DFT results

[r2SCAN] MoC (#187), Cr dissolved, Δμ_i ≤ 0 and vacancy E_f ≥ 0 as the only bounds on the rich limits, no limits from other compounds (remark: not checked against measurements): equilibrium activation energy for diffusion by the interstitial mechanism, relative to its most stable site (Mo-rich limit) = 7.41 eV, equilibrium activation energy for diffusion by the interstitial mechanism, relative to its most stable site (C-rich limit) = 7.83 eV